DFT results

C13H12ClCuN9S (Cmc21, #36) / r2SCAN+rVV10 / principal component of the electric field gradient at the copper site -16.2 ×10²¹ V/m² / EFG asymmetry parameter η at the Cu site 0.04 / magnitude of e²qQ/h at the Cu site 86.4 MHz / highest-frequency Cu NQR line 43.2 MHz / principal component of the electric field gradient at the sulfur site 21.5 ×10²¹ V/m² / EFG asymmetry parameter η at the S site 0.03
Ag2Pd4Sr (I4/mmm, #139) / r2SCAN / Im ε_inter at ħω = 3 eV 12 / Im ε_inter at ħω = 5 eV 4.3
NiO4VZn (C2221, #20) / r2SCAN+U / magnitude of e²qQ/h at the V site 9.64 MHz / highest-frequency V NQR line 1.93 MHz
KH3F4 (R-3c) / r2SCAN / in-plane (ab) hole effective mass 21 mₑ / mh* (∥ c) 17 mₑ